Simulation summary

We ran LAK on r2SCAN geometries on an O atom (bonded to 2 In and 2 Zn; 3.17 Å from the defect) at an O vacancy holding two H (charge 0; as two H on metals; the missing O was bonded to 4 In; nearest metals In at 1.7 Å, In at 2.4 Å, In at 2.4 Å, In at 2.8 Å and Zn at 3.7 Å) in amorphous oxide of In and Zn in the atomic ratio 2:1 (remark: such values missed their lab check; a learned potential made the glass; includes a lasting rearrangement of the glass) and found that its ¹⁷O quadrupole coupling C_Q (eQV_zz/h) is 1.84 MHz.
We ran HSE06 on r2SCAN geometries on an O atom (bonded to 2 In and 1 Ga; 2.96 Å from the defect) at an O vacancy (charge +2; the missing O was bonded to 3 Ga; nearest metals Ga at 2.1 Å, Ga at 2.5 Å, Ga at 2.8 Å, Ga at 3.1 Å and Ga at 3.2 Å) in amorphous oxide of In and Ga in the atomic ratio 1:5 (remark: such values missed their lab check; a learned potential made the glass; the sign means little, as η is near 1) and found that its ¹⁷O quadrupole coupling C_Q (eQV_zz/h) is 4.69 MHz.